Calculations on Sr₂RuAlO₆ (space group Fm3̄m) with SCAN+rVV10 (remark: not the ground state) yield an atomic volume of 11 A^3/atom.

Calculations on ZrSi₂C₃ (space group Imm2) (+1.5% [010] uniaxial strain) with DFT-HSE06 yield an atomic volume of 12 A^3/atom.

Calculations on CsRbS (space group F4̄3m) with DFT-HSE06 yield an atomic volume of 43 A^3/atom.

Calculations on LaRhPdAu (space group Pmmm) with TPSS yield an atomic volume of 19 A^3/atom.

Calculations on K2TlInCl8 (space group I-4) with PET-OMAD-S (machine-learned potential) yield an atomic volume of 30 A^3/atom.

Calculations on Mg₄Zn₄S₇Se (space group P3m1) with PET-OMat-S+D3(BJ) (machine-learned potential) yield an atomic volume of 21 A^3/atom.

Calculations on Mg4SSe3 (space group Pm-3m) (-1.6% uniaxial strain along [110]) with PET-OMAD-S (machine-learned potential) yield an atomic volume of 19 A^3/atom.

Calculations on chalcopyrite cadmium silicon arsenide (under biaxial strain of +2% in the (100) plane) with DFT-PBEsol yield an atomic volume of 24 A^3/atom.

With HSEsol, we obtain for RuIr₂Cu (space group P4/mmm) an atomic volume of 13 A^3/atom.

Calculations on Ba₇CaO₈ (space group P6̄m2) with DFT-r2SCAN yield an atomic volume of 20 A^3/atom.

Calculations on AgHS (space group Aem2) (under biaxial strain of -0.75% in the (100) plane) with HSE06+D3 yield an atomic volume of 19 A^3/atom.

With DFT-r2SCAN, we obtain for Na₂CdZrO₄ (space group I4̄) an atomic volume of 16 A^3/atom.

With r²SCAN+rVV10, we obtain for BaAg₂PtSi (space group I4mm) an atomic volume of 22 A^3/atom.

With DFT-PBEsol, we obtain for KNaPH (space group P3m1) an atomic volume of 22 A^3/atom.

Calculations on As₂S₂Se (space group Pnnm) with DFT-PBEsol yield an atomic volume of 22 A^3/atom.

Calculations on Be₂Cd₂STe₃ (space group P4̄m2) with MS0 yield an atomic volume of 26 A^3/atom.